Simulation summary

Crystal & Symmetry & Theory & Result \\
\hline
Tl2YbP2S7 & C2/m & r2SCAN+rVV10 & nearest neighbours (P–S) 2.00 Å; nearest neighbours (Yb–S) 2.74 Å; nearest neighbours (Tl–S) 3.03 Å \\
Fr2ThF6 & Immm & r2SCAN & nearest neighbours (Th–F) 2.27 Å; nearest neighbours (Fr–F) 3.05 Å \\
YMnGe & No. 129 & r2SCAN & nearest neighbours (Mn–Ge) 2.62 Å; nearest neighbours (Y–Ge) 3.01 Å \\
ordered Sr$_{0.75}$Ca$_{0.25}$VO$_{3}$ & No. 8 & r2SCAN+U & nearest neighbours (V–O) 1.80 Å; nearest neighbours (Ca–O) 2.52 Å; nearest neighbours (Sr–O) 2.59 Å \\
La$_{2}$Ru$_{2}$Al$_{2}$C & No. 12 & r2SCAN & nearest neighbours (Ru–C) 1.88 Å; nearest neighbours (Ru–Al) 2.49 Å; nearest neighbours (La–C) 2.82 Å \\
Ac$_{4}$N$_{2}$Se$_{2}$S & No. 12 & r2SCAN+rVV10 & nearest neighbours (Ac–N) 2.31 Å; nearest neighbours (Ac–S) 2.98 Å; nearest neighbours (Ac–Se) 3.31 Å \\
Sc$_{6}$MoSb$_{2}$ & No. 189 & r2SCAN & nearest neighbours (Sc–Mo) 2.73 Å; nearest neighbours (Sc–Sb) 2.97 Å \\
CaPa$_{2}$S$_{6}$ & No. 162 & r2SCAN+rVV10 & nearest neighbours (Pa–S) 2.64 Å; nearest neighbours (Ca–S) 2.89 Å \\